DFT results

With DFT-r2SCAN, we obtain for orthorhombic Al3AsS3 [Cmc21] a bulk modulus of 49 GPa.
Calculations on PrPdSb [P63/mmc] with DFT-r2SCAN yield a bulk modulus of 89 GPa.
Calculations on CaZnMn2N4 [R3m] with DFT-r2SCAN yield a bulk modulus of 194 GPa.
Calculations on trigonal yttrium(III) fluoride [P-3c1] with DFT-r2SCAN yield a bulk modulus of 137 GPa.
With DFT-r2SCAN, we obtain for rhombohedral bismuth uranium oxide Bi6UO12 [R-3] a bulk modulus of 55 GPa.
Calculations on hexagonal molybdenum nitride Mo3N4 [P63/m] with DFT-r2SCAN yield a bulk modulus of 220 GPa.
Calculations on tetragonal niobium vanadium oxide Nb3V5O20 [P4] with DFT-r2SCAN yield a bulk modulus of 41 GPa.
With DFT-r2SCAN, we obtain for orthorhombic PdTl2In intermetallic [Cmce] a bulk modulus of 49 GPa.
Calculations on tetragonal barium cobalt molybdenum oxide Ba10CoMo9O40 [I-4] with r2SCAN+U yield a bulk modulus of 64 GPa.
With r2SCAN+rVV10, we obtain for hexagonal Ca3CuAsSe2 [P63/mmc] a bulk modulus of 62 GPa.
Calculations on Re4TcC3 [P-6m2] with DFT-r2SCAN yield a bulk modulus of 416 GPa.
Calculations on BiMg2AlMo6O24 [Pc] with DFT-r2SCAN yield a bulk modulus of 24 GPa.